{"compound": "Ti-Ni-Al compound Ti4NiAl11", "space_group": "P4mm, #99", "method": "DFT (r2SCAN)", "NN Ti–Al separation [Å]": 2.64, "NN Ni–Al separation [Å]": 2.68, "first-neighbor distance r(Al–Al) [Å]": 2.74}
{"compound": "MnHC2O3", "space_group": "P21/c, #14", "method": "DFT (r2SCAN)", "NN H–O separation [Å]": 0.97, "NN C–O separation [Å]": 1.25, "NN Mn–O separation [Å]": 2.10}
{"compound": "C13H11Cl2N3O3", "space_group": "P21, #4", "method": "r2SCAN+rVV10", "NN H–O separation [Å]": 0.97, "NN H–N separation [Å]": 1.03, "NN C–H separation [Å]": 1.08, "NN C–O separation [Å]": 1.23, "NN C–N separation [Å]": 1.29, "first-neighbor distance r(C–C) [Å]": 1.38}
{"compound": "BaMnO2Se", "space_group": "Cmcm, #63", "method": "DFT (r2SCAN)", "NN Mn–O separation [Å]": 1.87, "NN Mn–Se separation [Å]": 2.38, "NN Ba–O separation [Å]": 2.80}
{"compound": "Mg8Pt2In", "space_group": "C2/m", "method": "DFT (r2SCAN)", "NN Mg–Pt separation [Å]": 2.64, "NN Mg–In separation [Å]": 2.94}
{"compound": "Sr-Ca-Ag compound Sr2CaAg9", "space_group": "R-3m, #166", "method": "DFT (r2SCAN)", "first-neighbor distance r(Ag–Ag) [Å]": 2.82, "NN Sr–Ag separation [Å]": 3.29, "NN Ca–Ag separation [Å]": 3.30}
{"compound": "Ti-Nb compound TiNb5", "space_group": "C2/m, #12", "method": "DFT (r2SCAN)", "first-neighbor distance r(Nb–Nb) [Å]": 2.77, "NN Ti–Nb separation [Å]": 2.88}
{"compound": "sodium cerium copper selenide (Na2CeCu2Se4)", "space_group": "C2/m, #12", "method": "DFT (r2SCAN)", "NN Cu–Se separation [Å]": 2.44, "NN Ce–Se separation [Å]": 2.86, "NN Na–Se separation [Å]": 3.01}
{"compound": "C4H8Cl2CoO2", "space_group": "C2/c, #15", "method": "r2SCAN+rVV10", "NN H–C separation [Å]": 1.09, "NN C–O separation [Å]": 1.44, "NN Co–O separation [Å]": 2.12, "NN Co–Cl separation [Å]": 2.40}
{"compound": "CaBi4Si3O13", "space_group": "P63, #173", "method": "DFT (r2SCAN)", "NN Si–O separation [Å]": 1.62, "NN Bi–O separation [Å]": 2.23, "NN Ca–O separation [Å]": 2.40}
{"compound": "NaLa5Se8", "space_group": "I-4", "method": "r2SCAN+rVV10", "NN La–Se separation [Å]": 3.01, "NN Na–Se separation [Å]": 3.04}
{"compound": "K3PtHS2O6Cl2", "space_group": "Cmc21", "method": "DFT (r2SCAN)", "NN H–O separation [Å]": 1.19, "NN S–O separation [Å]": 1.47, "NN Pt–S separation [Å]": 2.24, "NN Pt–Cl separation [Å]": 2.41, "NN K–O separation [Å]": 2.72}
{"compound": "scandium copper phosphide (ScCu2P2)", "space_group": "P-3m1, #164", "method": "DFT (r2SCAN)", "NN Cu–P separation [Å]": 2.30, "NN Sc–P separation [Å]": 2.69}
{"compound": "Pd15PtBi4", "space_group": "P4/mmm", "method": "DFT (r2SCAN)", "NN Pd–Bi separation [Å]": 2.78, "first-neighbor distance r(Pd–Pd) [Å]": 2.79, "NN Pd–Pt separation [Å]": 2.79}
{"compound": "Ba(SCN)Cl", "space_group": "P21/m, #11", "method": "DFT (r2SCAN)", "NN C–N separation [Å]": 1.18, "NN C–S separation [Å]": 1.63, "NN Ba–N separation [Å]": 2.87, "NN Ba–Cl separation [Å]": 3.17}
{"compound": "lanthanum gold sulfide (LaAuS2)", "space_group": "Pbcm, #57", "method": "DFT (r2SCAN)", "NN Au–S separation [Å]": 2.36, "NN La–S separation [Å]": 2.94}
{"compound": "Rb-Bi compound RbBi", "space_group": "P21/c, #14", "method": "r2SCAN+rVV10", "first-neighbor distance r(Bi–Bi) [Å]": 3.02, "NN Rb–Bi separation [Å]": 3.70}
{"compound": "Au-Ga-Al compound Au4GaAl", "space_group": "P4/mmm, #123", "method": "DFT (r2SCAN)", "first-neighbor distance r(Au–Au) [Å]": 2.72, "NN Au–Al separation [Å]": 2.76, "NN Au–Ga separation [Å]": 2.79}
{"compound": "Nb8RhSi2Sb4", "space_group": "I-42m, #121", "method": "DFT (r2SCAN)", "first-neighbor distance r(Si–Si) [Å]": 2.49, "NN Rh–Sb separation [Å]": 2.59, "NN Nb–Si separation [Å]": 2.62}
{"compound": "Y-Sc compound YSc", "space_group": "C2/m, #12", "method": "DFT (r2SCAN)", "first-neighbor distance r(Sc–Sc) [Å]": 3.22, "NN Y–Sc separation [Å]": 3.40}
{"compound": "Zr-Nb-Mo compound ZrNb2Mo2", "space_group": "Cmcm, #63", "method": "DFT (r2SCAN)", "NN Nb–Mo separation [Å]": 2.69, "NN Zr–Mo separation [Å]": 2.83}
{"compound": "Li-Au-Zn compound Li3Au3Zn2", "space_group": "Immm, #71", "method": "DFT (r2SCAN)", "NN Au–Zn separation [Å]": 2.68, "NN Li–Zn separation [Å]": 2.73, "NN Li–Au separation [Å]": 2.74}
{"compound": "sodium cadmium uranium sulfide (Na2CdUS4)", "space_group": "P2/m, #10", "method": "DFT (r2SCAN)", "NN U–S separation [Å]": 2.68, "NN Cd–S separation [Å]": 2.74, "NN Na–S separation [Å]": 2.83}
{"compound": "Mg4IrPd3", "space_group": "P4/mmm", "method": "DFT (r2SCAN)", "NN Mg–Ir separation [Å]": 2.69, "NN Mg–Pd separation [Å]": 2.69}
{"compound": "rubidium scandium titanium selenide (Rb3Sc3TiSe8)", "space_group": "R-3m, #166", "method": "r2SCAN+rVV10", "NN Ti–Se separation [Å]": 2.61, "NN Sc–Se separation [Å]": 2.70, "NN Rb–Se separation [Å]": 3.36}
{"compound": "hafnium manganese boride (HfMnB4)", "space_group": "Cmmm, #65", "method": "DFT (r2SCAN)", "first-neighbor distance r(B–B) [Å]": 1.70, "NN Mn–B separation [Å]": 2.18, "NN Hf–B separation [Å]": 2.48}
{"compound": "Ta12O29(PO4)", "space_group": "C2, #5", "method": "DFT (r2SCAN)", "NN P–O separation [Å]": 1.54, "NN Ta–O separation [Å]": 1.81}
{"compound": "Ca5Pu3N8", "space_group": "R-3m", "method": "DFT (r2SCAN)", "NN Pu–N separation [Å]": 2.30, "NN Ca–N separation [Å]": 2.47}
{"compound": "silver mercury protactinium bromide (AgHgPaBr6)", "space_group": "P-31c, #163", "method": "r2SCAN+rVV10", "NN Pa–Br separation [Å]": 2.72, "NN Ag–Br separation [Å]": 2.84, "NN Hg–Br separation [Å]": 3.55}
{"compound": "europium palladium silicide (EuPd2Si2)", "space_group": "I4/mmm, #139", "method": "DFT (r2SCAN)", "first-neighbor distance r(Si–Si) [Å]": 2.42, "NN Pd–Si separation [Å]": 2.47, "NN Eu–Si separation [Å]": 3.23}
{"compound": "hafnium chromium boride (Hf2CrB6)", "space_group": "P6/mmm, #191", "method": "DFT (r2SCAN)", "first-neighbor distance r(B–B) [Å]": 1.76, "NN Cr–B separation [Å]": 2.44, "NN Hf–B separation [Å]": 2.47}
{"compound": "barium vanadium telluride (BaVTe3)", "space_group": "Cmc21, #36", "method": "r2SCAN+rVV10", "NN V–Te separation [Å]": 2.60, "NN Ba–Te separation [Å]": 3.66}